compound	case	theory	remark	result
gaseous C4H3S (SMILES [c]1ccsc1)	-	ωB97M-V//ωB97X-D3(BJ)	not checked against measurements	EA (adiabatic) 1.56 eV
cation-codoped polar orthorhombic ZrO2 containing Mg (3.12% of cation sites) and Mo (3.12% of cation sites)	zero pressure, one Zr30MgMoO64 SQS	DFT-HSE06	not checked against measurements	calculated E_gap (counting any defect levels) 3.41 eV
a shorted capacitor of wurtzite AlN (0001) between Al(111) electrodes	8 cation planes thick, fcc Al strained to fit the film, abrupt single-domain model, polarized from bottom to top, with one N moved from the film's outermost layer into the electrode at the top interface, one per 58 Å², neutral cell, planes counted from the interface that the polarization points away from	r2SCAN+rVV10	not checked against measurements; an electrode reconstructed	defect-induced Δ(E_band − EF) in cation plane 1 -0.03 eV; defect-induced Δ(E_band − EF) in cation plane 2 -0.06 eV; defect-induced Δ(E_band − EF) in cation plane 3 -0.08 eV; defect-induced Δ(E_band − EF) in cation plane 4 -0.10 eV; defect-induced Δ(E_band − EF) in cation plane 5 -0.14 eV; defect-induced Δ(E_band − EF) in cation plane 6 -0.17 eV
clean AlAs (110) facet	reaction Te (adatom) + As (top layer) → Te (top layer) + As (adatom) (an adatom's exchange into the top layer), slab model with a 1.36 nm² lateral cell	transition-state theory on RPBE//r2SCAN+rVV10	not checked against measurements; a spin crossing wasn't calculated; its electronic state is in doubt	log10 of the rate constant in s⁻¹ at 400 °C 4.2; log10 of the rate constant in s⁻¹ at 550 °C 5.8; log10 of the rate constant in s⁻¹ at 700 °C 6.9